Computed values

compound  symmetry  functional  distance to the next valence band [eV]
La3PrZr4O14  R-3m  r2SCAN  0.00